- CH₃OH adsorbed on the Ru(101̄5) surface with 1.8 preadsorbed EtCp ligands per nm², lateral cell area: 1.69 nm²: rev-vdW-DF2 net atoms-in-molecules (AIM) charge of the adsorbate -0.03 e, work function change upon adsorption, ΔΦ -0.16 eV, harmonic ν_max of the adsorbate 3175 cm-1
- wurtzite AlN (space group P63mc), Pt on Al's site, net spin 1 μB at charge +2 and 2 μB at charge +1: DFT (r2SCAN) (remark: such values missed their lab check) E_rel (q = +2, from the q = +1 geometry) 0.54 eV, dimensionless Huang–Rhys coupling constant S for the defect relaxing in charge state +2 from its charge +1 geometry 10, effective phonon frequency ħΩ for charge state +2 in the +2/+1 configuration coordinate diagram 40 meV, E_rel (q = +1, from the q = +2 geometry) 0.60 eV, dimensionless Huang–Rhys coupling constant S for the defect relaxing in charge state +1 from its charge +2 geometry 11, effective phonon frequency ħΩ for charge state +1 in the +2/+1 configuration coordinate diagram 43 meV
- NbSi₂ (space group #180), point defect Feᵢ: PBEsol on r2SCAN geometries (remark: not checked against measurements) heat of solution of Fe from bulk iron 1.38 eV
- InAs (space group #216), constant hydrostatic P = 8 GPa, tension ∥ [100], other σij relaxed, σ and ε referenced to the state under P alone: DFT (r2SCAN) smallest Christoffel matrix eigenvalue ρv² over all directions at 17.5% tensile strain -0.4 GPa
- chlorinated m-HfO₂(1̄11) with 2.3 singly coordinated and 6.9 bridging Cl per nm², recoil ejection of O from the surface, one trajectory, O atom with 3 O-Hf bonds to the surface, 2.20 Å down from the highest atom, given 14.02 eV at 50° from the outward surface normal, random unshadowed azimuth, cell area 1.31 nm², T = 0 K: r2SCAN molecular dynamics (remark: may be off, as the trajectory didn't conserve energy well) displacement of O along the outward surface normal after 6.41 fs 0.53 Å, displacement of O along the outward surface normal after 12.99 fs 1.03 Å, displacement of O along the outward surface normal after 22.59 fs 1.54 Å, displacement of O along the outward surface normal after 36 fs 2.03 Å, displacement of O along the outward surface normal after 49.25 fs 2.50 Å, displacement of O along the outward surface normal after 69.83 fs 3.03 Å
- bond scission in adsorbed CH₂CHCH₂ yielding CH₂CHCH* + H* on the Ni/Si termination of NiSi(010) (Miller indices for b < a < c): r2SCAN+rVV10//rev-vdW-DF2 (remark: the same calculation in rev-vdW-DF2 missed its lab check) reaction barrier measured from the adsorbed reactant 0.76 eV
- decomposition of chemisorbed or physisorbed CH₃CH(CH₃)CH₃ to surface-bound CH₃CH(CH₂)CH₃ and H on Al/Ru-terminated RuAl(110): optB88-vdW//rev-vdW-DF2 (remark: the same calculation in rev-vdW-DF2 missed its lab check) reaction barrier measured from the adsorbed reactant 0.79 eV, TS energy vs. gas-phase reactant 0.13 eV
- TiC(110)/wz-AlN(0001)/TiC(110) stack in short circuit, single-domain model, film thickness of 8 cation planes, TiC (rock salt) epitaxially strained to the film: r2SCAN+rVV10 (remark: the same calculation in HSE06 missed its lab check; an electrode reconstructed; an interface reacted) Schottky barrier for electrons ΦBn (P away from the contact) 2.64 eV, electron SBH at the interface on the head side of the polarization vector 2.22 eV, hole barrier height for polarization directed away from the interface 2.27 eV, hole injection barrier at the electrode to which the polarization points 2.69 eV
- NbAl3 (space group I4/mmm), Cu migration by the vacancy mechanism, on Al's site, paired with a vacancy of Al, rich limits set by the pure elements or spontaneous vacancies, ignoring other compounds: RPBE on r2SCAN geometries (remark: the same calculation in r2SCAN missed its lab check; diffusion in real samples may be far faster) diffusion activation energy at the equilibrium vacancy concentration under Nb-rich conditions 3.04 eV, diffusion activation energy at the equilibrium vacancy concentration under Al-rich conditions 3.60 eV
- a-In–Ga–Zn–O with cation ratio In:Ga:Zn = 2:1:2, O atom (bonded to 2 In and 1 Ga at 1.83 to 2.15 Å) (the lower in coupling of 2 such), pristine, quenched model 7: HSE06 on r2SCAN geometries (remark: such values missed their lab check; a learned potential made the glass) C_Q (e²qQ/h) of ¹⁷O 4.45 MHz
- zinc-blende Si₀.₅Ge₀.₅, point defect Hg_Si, an ordered alloy, charge -1, spin 1/2, about Cs symmetry, nucleus: Ge with 3 Si at 2.37 to 2.38 Å and 1 Hg at 2.63 Å, with the most spin: r2SCAN on HSE06 geometries (remark: sensitive to the k-mesh; the isotropic part lacks core polarization) isotropic hyperfine coupling A_iso of the ⁷³Ge nucleus -38.5 MHz, ⁷³Ge anisotropic hf coupling A_aniso (A∥ = A_iso + 2A_aniso) -15.1 MHz
- low-density amorphous InGaZnO₄ (4.75 g/cm³), O atom (neighbours Ga at 1.84 Å (which has 4 O), In at 2.11 Å (6 O), In at 2.20 Å (5 O)), sample 7, generated by quenching, no defect introduced, smeared by 1 eV, energy axis anchored to the peak position measured for ZnO: r2SCAN with a full core hole (remark: not checked against measurements; a learned potential made the glass) σ_peak (O K-edge absorption, 1st of 3 peaks) 1.22 Mb, peak absorption cross section at the oxygen K edge (2nd peak out of 3) 0.72 Mb, O K-edge absorption cross section at the 3rd of 3 peaks 0.52 Mb
- a-In–Ga–Zn–O with cation ratio In:Ga:Zn = 2:1:3, O atom (bonded to 2 In, 1 Ga and 1 Zn; to 1 In, 1 Ga and 1 Zn without the defect; 3.72 Å from the defect) at an O vacancy (charge +2; the missing O was bonded to 1 Ga and 2 Zn; nearest metals Zn at 2.0 Å, Ga at 2.4 Å, Zn at 2.7 Å, Zn at 2.8 Å and Ga at 3.3 Å): DFT (r2SCAN) (remark: such values missed their lab check; a learned potential made the glass; includes a lasting rearrangement of the glass) C_Q (e²qQ/h) of ¹⁷O 3.91 MHz, electric field gradient asymmetry parameter 0.59
- gaseous Ge(O)Me2, name: dimethyloxogermanium: G0W0@ωB97X-D3(BJ)//ωB97X-D3(BJ) ionization energy of occupied level 7, counted from the highest, degenerate levels grouped 16.2 eV
- amorphous In-Ga oxide (In:Ga = 1:2), O atom (bonded to 2 In and 1 Ga; 3.56 Å from the defect) at an O vacancy (charge 0; the missing O was bonded to 2 In and 1 Ga; nearest metals In at 1.8 Å, Ga at 1.8 Å, In at 2.5 Å, Ga at 3.6 Å and Ga at 3.6 Å): LAK on r2SCAN geometries (remark: such values missed their lab check; a learned potential made the glass) C_Q (e²qQ/h) of ¹⁷O 4.84 MHz
- hydroxylated (101) face of α-cristobalite (SiO₂) bearing 4.9 Q³ silanols per nm², etch step (*CH2)SiF(CH3)2 + HCl(g) → *CH3 + SiClF(CH3)2(g) (HCl breaking the last Si-C back bond), 1.63 nm² slab model: HSE06-D3(BJ)//r2SCAN+rVV10 with a ωB97M-V cluster correction (remark: r2SCAN+rVV10 missed its lab check on barriers) activation energy from the adsorbed state 1.94 eV, transition-state energy minus the sum of the isolated reactant energies 1.54 eV, reverse activation barrier with respect to the adsorbed final state 2.58 eV
- reaction of aqueous Cu(NO₃)₂(H₂O)₄ with NO₃⁻ to form Cu(NO₃)₃(H₂O)₃⁻ and H₂O, ligand, in any protonation state: nitrate: r2SCAN-D4/SMD//B3LYP-D4 with 12 explicit outer waters (remark: the same calculation in ωB97M-V/SMD missed its lab check; the method's mean absolute error on like measurements is 2.9 log units) binding constant expressed as log10 K at 25 °C 1.6
- C₂H₅* fragmentation step giving CH₃* + CH₂* on an Rh(100) slab: optB88-vdW//rev-vdW-DF2 (remark: the same calculation in rev-vdW-DF2 missed its lab check) reaction barrier measured from the adsorbed reactant 1.03 eV
- (100) surface of LiF, reaction Li(SCH3)* → Li vacancy + Li(SCH3)(g) at a top Li atom (originally bonded to 5 F), A = 1.18 nm² per surface cell: ωB97M-V//r2SCAN+rVV10 (remark: not checked against measurements) etch product desorption energy 3.36 eV
- hydroxylated wurtzite ZnO(0001) (5.6 bridging OH/nm²), F atom (bonded to Zn of the surface) of intact adsorbed ClF3, areal coverage of 0.92 per square nanometer: HSE06 ΔSCF on r2SCAN+rVV10 geometries (remark: its lab check passed, but had no case like this; the slab has an unscreened polarization field; partly dissociated, with a bond stretched by over 18%; the slab's own field lowers the top's lines by roughly 0.2 eV against the substrate's; at best metastable, as a reacted form is lower; a bond of the surface opens) F 1s binding energy (referenced to the vacuum level of the adsorbate-free surface, calibrated to one measured line) 686.79 eV
- perovskite compound PbTiO₃, (111) layer, -2% equibiaxial strain, P1 space group, pc axes a ≤ b ≤ c: DFT (PBEsol) (remark: the same calculation in PBEsol on the r2SCAN+rVV10 structure missed its lab check; functionals give different space groups) clamped-ion permittivity ε∞,a 7.70, ion-clamped dielectric constant along b 7.50, ε^∞_cc 7.43
- wurtzite Zn0.67Mg0.33O with Ce on 2.08% of the cation sites and compensating vacancies on 2.08% of the cation sites, stress-free, one quasi-random Zn30Mg16CeO48 cell, lowest unconstrained path found for polarization reversal in 48 formula units: DFT (r2SCAN) (remark: not checked against measurements; its saddle is one of uniform reversal) switching barrier Eb 56.0 meV per formula unit
- substitutional magnesium on an titanium site in a-TiB₂, arithmetic mean over sites: PBEsol on r2SCAN geometries (remark: not checked against measurements; a learned potential made the glass) E_sub with μ_Mg and μ_Ti set to the bulk elements 2.22 eV
- (100)-oriented δ-ZnCl₂ surface, reaction Zn* + 2 Cl* + Htfac(g) → Zn vacancy + ZnCl(tfac)(g) + HCl(g) (tfac = trifluoroacetylacetonate) at a top Zn atom (originally bonded to 4 Cl), A = 1.82 nm² per surface cell: HSE06-D3(BJ)//r2SCAN+rVV10 (remark: r2SCAN+rVV10 missed its lab check on which materials etch) ΔE_overall per atom removed 2.80 eV